Computed values

Ga2BN2P in Imm2 by HSE12s => calculated band gap 2.2 eV
CoTe in P6_3/mmc by rev-vdW-DF2 => calculated band gap 0.0 eV